First-principles data

At the RPBE ΔSCF on r2SCAN+rVV10 geometries level, a surface Co atom (bonded to 9 Co, and to S of the adsorbate; 0.1 Å above the adsorbate-free surface's top heavy atom; one of 3 alike) beside reacted COS (split into CO (on Co) and S (on Co)) on bare Co(0001) (coverage 1.19 per nm²) (remark: its lab check passed, but had no case like this; other products may be lower; about the mean of a spin-split line) shows a cobalt 2p3/2 core-electron binding energy shift (ΔCEBE) from the same level in the substrate of -0.09 eV.